DFT results

## slab of Si(110) whose top-layer atoms are each capped with one H, etch step (*Si)(*SiH)2SiH + NH3(g) → (*Si)(*SiH)SiH(NH2) + *SiH2 (NH3 breaking the Si-Si chain bond), 1.25 nm² surface cell
r2SCAN+rVV10 results
zero-point contribution to the activation barrier measured from the adsorbed reactant: -0.08 eV
ZPE correction to the transition-state energy relative to the separated reactants: -0.05 eV
ΔZPE_ads (before reaction): 0.03 eV
ZPE correction to the reaction energy (separated reactants → product): 0.00 eV

## β-Si3N4(0001) with a NH2 coverage of 6.0 nm⁻² and a NH coverage of 6.0 nm⁻², etch step (*N)2SiF2 + FNO(g) → (*N)SiF3 + *N(NO) (FNO breaking the Si-N back bond; once the site has reacted with 1 HF; the site also has a dative bond to *NH2), 1.50 nm² surface cell
r2SCAN+rVV10 results
zero-point energy contribution to the activation energy from the adsorbed state: 0.02 eV
zero-point energy correction to the transition-state energy, relative to the separated reactants: 0.05 eV
zero-point vibrational energy correction to the adsorption energy before reaction: 0.02 eV
zero-point energy correction to the reaction energy, from separated reactants to product: 0.09 eV

## SiO2(101) (α-cristobalite) with 4.9 F nm⁻², ligand transfer F* + SOCl2 → Cl* + SOFCl, which hands Cl to a top Si atom (originally bonded to 3 O and 1 F), 1.63 nm² surface cell
r2SCAN+rVV10 results
zero-point energy contribution to the activation energy from the adsorbed state: -0.03 eV
zero-point energy correction to the transition-state energy, relative to the separated reactants: -0.01 eV
zero-point vibrational energy correction to the adsorption energy before reaction: 0.01 eV
ZPE correction to the reaction energy (separated reactants → separated products): -0.01 eV

## otherwise H-passivated Si(001)-2×1 surface with rebonded SB steps, reaction AsH3(g) → AsH2* + H* (dissociative adsorption; AsH2 goes to the Si atom and H to the Ge atom) at two neighbouring rebonded atoms at a step's foot (bare Si and bare Ge), 4.73 nm² surface cell
r2SCAN+rVV10 results
ZPE contribution to the surface reaction barrier Ea, referenced to the adsorbed reactant: -0.06 eV
zero-point energy correction to the transition-state energy relative to the separated reactants: 0.01 eV
ΔE_ZPE of adsorption, prior to reaction: 0.07 eV
zero-point energy correction to the reaction energy from the separated reactants to the product: 0.05 eV